Simulation summary

MgCd4Se5 (space group Cm), neutral Se vacancy (site 1 of 5), 30-atom cell, from the pure elements
functional: PBE
ΔEf: 2.86 eV

WTiSiGe (space group Pmm2), neutral Ge vacancy (next to 2 Ge, 4 Si, 4 Ti and 2 W), 32-atom cell, from the pure elements
functional: r2SCAN+rVV10
remark: doubtful: it includes the strain energy of another functional's geometry
ΔEf: 2.17 eV

In6P5As (space group C222), neutral missing P atom (site 2 of 3), 24-atom cell, from the pure elements
functional: PBEsol
ΔEf: 2.38 eV

Sc2InN3 (space group Immm), neutral Sc-on-In antisite, under +2.4% of biaxial strain in the (001) plane ({110} on the underlying cubic axes), 30-atom cell, from the pure elements
functional: PBE
remark: doubtful: it includes the strain energy of another functional's geometry
ΔEf: -4.81 eV

InGa5Te6 (space group Cm), neutral missing Ga atom (site 5 of 5), 36-atom cell, from the pure elements
functional: LDA
remark: doubtful: it includes the strain energy of another functional's geometry
ΔEf: 2.28 eV

ordered MoSSe0.5Te0.5 (space group P3m1), neutral missing Mo atom (site 4 of 4), 36-atom cell, from the pure elements
functional: r2SCAN
remark: doubtful: it includes the strain energy of another functional's geometry
ΔEf: 5.55 eV

B2NP (space group Cm), neutral P vacancy (site 2 of 3), 36-atom cell, from the pure elements
functional: PBEsol
ΔEf: 2.62 eV

SnSi13 (space group Cm), neutral missing Si atom (site 12 of 13), 42-atom cell, Sn-rich
functional: PET-OMat-S (machine-learned potential)
ΔEf: 3.63 eV

ordered Cd0.8Zn0.2Te (space group Cm), neutral missing Te atom (site 2 of 5), 30-atom cell, from the pure elements
functional: PET-OMAD-S (machine-learned potential)
ΔEf: 2.43 eV

PbSb2O6 (space group P-31m), neutral missing O atom, 27-atom cell, from the pure elements
functional: MACE-MPA-0 (machine-learned potential)
ΔEf: 3.83 eV

ordered Cd0.5Zn0.5O (space group P3m1), neutral interstitial Zn, 36-atom cell, from the pure elements
functional: revPBE
remark: doubtful: it includes the strain energy of another functional's geometry
ΔEf: 1.51 eV

NaFe4Sb12 skutterudite, neutral missing Fe atom, 34-atom cell, from the pure elements
functional: PBEsol
ΔEf: 1.20 eV